Calculated properties

Crystal & Space group & System & Method & Result \\
\hline
Ba₃CeSn₂O₉ & P3̄m1 & - & r²SCAN & E_above_hull 1 meV atom⁻¹; cohesive energy 5.61 eV/atom; theoretical density 6.81 g cm⁻³; formation energy with SOC -2.795 eV/atom \\
quaternary Heusler VFeCoAl & F-43m & - & r²SCAN & Im ε_inter at ħω = 3 eV 24; Im ε_inter at ħω = 5 eV 6.2 \\
Hf2MoIr & Fm-3m & 193Ir Mössbauer spectrum & r²SCAN & Ir isomer shift δ (vs. Ir metal) 1.23 mm/s; ΔEQ(Ir) 0.00 mm/s \\
AgNi₂O₄ & R3̄m & - & r²SCAN & Curie transition temperature 208 K; magnetic transition temperature from mean-field theory (MFT) 238 K; Curie–Weiss temperature 238 K; bandwidth of the spin-wave dispersion 269 meV \\
Ca₂In₃Ge₂ & Cmmm & - & r²SCAN & Im ε_inter at ħω = 3 eV 11; Im ε_inter at ħω = 5 eV 4.4 \\
ordered PdIn₀.₂₅Al₀.₇₅ & R3̄m & - & r²SCAN & density of states at the Fermi level 0.32 per eV per atom \\
Na₂Cu₂PuS₄ & C2/m & - & r2SCAN shifted to the HSE06 gap & 589 nm refractive index for polarization 34° off the c-axis 2.41; index of refraction at 31° to the a-axis for a wavelength of 589 nm 3.05; refractive index n at 29° from [010] (λ = 589 nm) 2.95 \\
Mg₃PtSn & C2/m & - & r²SCAN & Fermi-level density of states g(EF) in the presence of SOC 0.32 per eV per atom \\